DFT results

| Compound | Space group | Case | Method | Result |
|---|---|---|---|---|
| NbVO₄ | P2/c | (001) face, 10.0 Å slab | HSE | E_surf 1.3 J m⁻² |
| Ag3Cu4 | R3 | neutral Cu vacancy (site 1 of 2), 28-atom cell, Ag-rich | GGA-PBEsol | formation enthalpy 1.1 eV |
| ordered Hf₀.₇Zr₀.₃ | Immm | (100) face, 9.6 Å slab | SevenNet-l3i5 (machine-learned potential) | E_surf 0.9 J m⁻² |
| MoTiW₂S₈ | P3m1 | bismuth replacing molybdenum, 1 out of 4 | rVV10 | density of states within about 0.4 eV of the Fermi energy 0.268 states/eV per atom |